[transition-state theory on r²SCAN+rVV10] bare Pt(111) slab, reaction AcOH → OAc* + H* (by O-H scission; AcOH = acetic acid), A = 1.07 nm², P = 10 Pa (remark: this method missed its lab check on sticking probabilities; assumes that the H is carried off; its electronic state is in doubt): log10 of the net rate per site in s⁻¹, ignoring competing reactions (150 °C) = 4.2, log10 of the net rate per site in s⁻¹, ignoring competing reactions (250 °C) = 3.5, log10 of the net rate per site in s⁻¹, ignoring competing reactions (350 °C) = 3.0, log10 of the net rate per site in s⁻¹, ignoring competing reactions (450 °C) = 2.7
[rev-vdW-DF2] Re2(CO)10 in the solid state, 2 formula units per primitive cell of the C2/c molecular crystal (remark: this method missed its lab check on differences between like compounds; melting and decomposition are ignored; this method overstates metal-organics' vapor pressures, on average over tenfold; this functional's sublimation energies depend on the pseudopotentials): log10 of the vapor pressure in Pa (-25 °C) = -1.2, log10 of the vapor pressure in Pa (25 °C) = 1.9, log10 of the vapor pressure in Pa (75 °C) = 4.0, sublimation temperature at a vapor pressure of 1 Torr = 303 K
[RPBE] MeSH adsorbed on bare cubic TaN(100), distorted, coverage 0.65 × 10¹⁴ cm⁻², molecular state (remark: the thin slab distorts; the surface is metastable, as it has a lower form): shortest bond from adsorbate S to surface Ta = 2.71 Å
[scalar-relativistic CCSD(T)] an isolated pair of neutral V and Sb atoms, lowest electronic state found, head-on collision, by centre-of-mass energy (remark: not checked against measurements): distance of closest approach (at 1000 eV) = 0.611 Å, distance of closest approach (at 3000 eV) = 0.4281 Å